{"compound": "tetragonal KBa11Ru4H24O3F", "space_group": "P4/m, #83", "method": "r2SCAN meta-GGA", "atomic volume [A^3/atom]": 14.6}
{"compound": "Pt2OS", "space_group": "P-4m2", "method": "r2SCAN meta-GGA", "atomic volume [A^3/atom]": 15.5}
{"compound": "trigonal Li3CaSi8", "space_group": "P-3m1, #164", "method": "r2SCAN meta-GGA", "bulk modulus B [GPa]": 47}
{"compound": "cubic Sc3SnN", "space_group": "Pm-3m, #221", "method": "DFT (PBEsol)", "bulk modulus B [GPa]": 118}
{"compound": "tetragonal Mn3Al5", "space_group": "I4/mmm, #139", "system": "(114) slab", "method": "r2SCAN meta-GGA", "work function φ [eV]": 4.46}
{"compound": "tetragonal Li6SnGe", "space_group": "P4/mmm, #123", "method": "DFT (PBEsol)", "bulk modulus B [GPa]": 32}
{"compound": "rhombohedral ScTi2Ge2N6", "space_group": "R-3m, #166", "method": "DFT (PBEsol)", "bulk modulus B [GPa]": 103}
{"compound": "Cu2MgO4", "space_group": "I41/a", "method": "r2SCAN+U", "enthalpy of formation [eV atom⁻¹]": -1.37}